First-principles data

crystal, case, theory, remark, result
H-covered Si(100)-(2×1) at 1 ML (one H per dimer atom), "reaction Si-H* + AlMe2(OiPr) → Si-AlMe(OiPr)* + CH4 (ligand exchange on a hydrogen-ended surface), A = 1.18 nm² per surface cell", RPBE//r2SCAN+rVV10, not checked against measurements, "activation barrier from the adsorbed state 0.99 eV; TS energy vs. separated reactants 1.43 eV; E_a,rev (from adsorbed products) 1.56 eV; E_a,overall incl. desorption (largest energy increase from any state to a later one) 1.43 eV"
otherwise H-covered Ge(110), "reaction P(SiH3)3(g) → P(SiH3)2* + SiH3* (dissociative adsorption) at two bonded surface atoms (bare Ge and bare Ge), 1.36 nm² cell", RPBE//r2SCAN+rVV10, r2SCAN+rVV10 missed its lab check on barriers, "activation barrier from the adsorbed state 0.40 eV; TS energy vs. separated reactants 0.61 eV; energy barrier of the reverse step 0.71 eV; overall barrier height, largest energy difference between any state and a later, higher one 0.61 eV"
β-ZrF₄(100) with one ZrF₄ adunit, "ligand transfer F* + TiCl4 → Cl* + TiFCl3, which hands Cl to the added Zr atom (originally bonded to 6 F), surface area of 1.54 nm² per cell", rev-vdW-DF2//r2SCAN+rVV10, r2SCAN+rVV10 missed its lab check on barriers; a higher saddle may lie on the way; a lower path may exist; the saddle may be that of another motion; this method's largest rise lies between other states, "intrinsic activation energy (relative to the adsorbed reactant) 0.03 eV; E_TS relative to the separated reactants -0.59 eV; activation energy of the reverse reaction, measured from an intermediate 0.08 eV; E_a,overall (largest rise from any state to a later one, incl. desorption) 0.73 eV"
hydroxylated α-cristobalite SiO₂(101) with 4.9 single silanols per nm², "reaction Zn-O-H* + Hf(NMe2)4 → Zn-O-Hf(NMe2)3* + HNMe2 (next cycle's ligand exchange; following O-H* + ZnMe2 → O-ZnMe* + CH4 and then O-ZnMe* + H2O → O-Zn(OH)* + CH4; the grafted Zn is bonded to one O and one OH of the surface), A = 1.63 nm² per surface cell", ωB97M-V//r2SCAN+rVV10, r2SCAN+rVV10 missed its lab check on barriers; a barrierless path may exist; a lower path may exist, "activation barrier from the adsorbed state 0.57 eV; TS energy vs. separated reactants -1.57 eV; E_a,rev (from adsorbed products) 1.28 eV; E_a,overall incl. desorption (largest energy increase from any state to a later one) 1.36 eV"
beta-Si₃N₄ (0001) surface bearing 6.0 NH₂ and 6.0 NH per nm², "etch step (*N)2(*NH)Si(NH2) + FNO(g) → (*N)2(*NH)SiF + NH2(NO)(g) (FNO replacing NH2), surface area of 1.50 nm² per cell", HSE06-D3(BJ)//r2SCAN+rVV10 with a ωB97M-V cluster correction, r2SCAN+rVV10 missed its lab check on barriers; a lower path may exist, intrinsic activation energy (relative to the adsorbed reactant) 0.62 eV; E_TS relative to the separated reactants 0.51 eV; reverse activation barrier relative to the adsorbed products 2.61 eV
H-terminated Si₀.₅Ge₀.₅(100)-(2×1) surface with one H per dimer atom, "etch step (*Si)2(*SiH)GeF + HF(g) → (*Si)(*SiH)GeF2 + *SiH (HF breaking the Ge-Si back bond), one Ge at the site coordinated before the step to F at 1.76 Å and Si at 2.40, 2.41 and 2.45 Å, 1.22 nm² simulation cell", RPBE//r2SCAN+rVV10, r2SCAN+rVV10 missed its lab check on barriers; one random arrangement of the alloy, "intrinsic activation energy (relative to the adsorbed reactant) 1.78 eV; E_TS relative to the separated reactants 1.59 eV; E_b,rev 1.30 eV"
amorphous HfO₂ surface bearing 6.7 OH groups per nm², "reaction C3H9Si* + H2O → C3H10OSi + H* at a full inhibitor layer of hexamethyldisilazane (bound by SiMe3(NHSiMe3) + H* → SiC3H9* + SiC3H11N; 2.5 per nm²), A = 1.19 nm² per cell", ωB97M-V//r2SCAN+rVV10, r2SCAN+rVV10 missed its lab check on layers' densities and losses; one patch of a glass that a learned potential made, "E_a from the adsorbed state 2.18 eV; apparent activation energy relative to the separated reactants 1.16 eV; energy of the adsorbed products relative to the separated reactants -0.34 eV; ΔE_rxn (separated reactants → separated products) 0.51 eV; byproduct desorption energy, E_des 0.85 eV"
bare W(110), "reaction Mo(NtBu)2(NMe2)2 → Mo(NtBu)2(NMe2)* + NMe2* (Mo(NtBu)2(NMe2)2 = bis(tert-butylimido)bis(dimethylamido)molybdenum) at a full inhibitor layer of (dimethylamino)trimethylsilane (bound by SiMe3(NMe2) → SiC5H14N* + ½ H2; 2.0 per nm²), 1.48 nm² cell", rev-vdW-DF2//r2SCAN+rVV10, "not checked against measurements; an unconfirmed saddle; its electronic state is in doubt; the inhibitors move aside, over an unknown barrier", E_a from the adsorbed state 2.69 eV